Computed values

Calculations on Ca₂Sc₃CO₄ (I4/mmm, tetragonal) (non-spin-polarized) with r2SCAN yield an average volume per atom of 12.4 A^3/atom.